Formula	Symmetry	Functional	Hole-band spin splitting [meV]	Linear spin-splitting coefficient for holes [eV Å]	Spin splitting of the conduction band [meV]	Conduction band spin splitting parameter αc [eV Å]
SiTeCl	C2/m	r²SCAN + spin-orbit coupling	0.00	0.00	0.00	0.00